Simulation summary

At the rev-vdW-DF2 level, cyclo[CH2CH2CHCHCH] adsorbed on Si-terminated hexagonal MoSi2(10-11) shows a nearest-neighbour C_ads–Si_surf distance of 1.92 Å and a length of the longest C-C bond within the adsorbed species of 1.57 Å.
According to rev-vdW-DF2, HCN on the Si/Ti-terminated C54 TiSi₂(131) surface (a < b < c setting) (remark: the surface itself rearranges) has a nearest-neighbour C_ads–Si_surf distance of 1.86 Å, a nearest-neighbour C_ads–Ti_surf distance of 2.28 Å, a nearest-neighbour N_ads–Ti_surf distance of 1.87 Å, an adsorbate C–H bond length of 1.10 Å and an adsorbate C–N bond length of 1.33 Å.
According to rev-vdW-DF2, CH3 adsorbed on bare CoSi2(111), ending in a Si-Co-Si trilayer (coverage 0.91 per nm², intact) has a shortest interfacial C-Si bond, adsorbate C to substrate Si of 1.90 Å.
At the rev-vdW-DF2 level, CH3CNCH2 adsorbed on Ni/Si-terminated NiSi(111) shows a nearest-neighbour C_ads–Si_surf distance of 1.95 Å, a nearest-neighbour N_ads–Si_surf distance of 1.77 Å, a nearest-neighbour C_ads–Ni_surf distance of 2.01 Å, an adsorbate C–H bond length of 1.10 Å, a longest intra-adsorbate C-N bond length of 1.46 Å and a C–C bond length in the adsorbate of 1.52 Å.
According to rev-vdW-DF2, CHC adsorbed on Si-terminated NiSi2(111) has a nearest-neighbour C_ads–Si_surf distance of 1.84 Å, a nearest-neighbour C_ads–Ni_surf distance of 2.02 Å, a C–C bond length in the adsorbate of 1.34 Å and an adsorbate C–H bond length of 1.09 Å.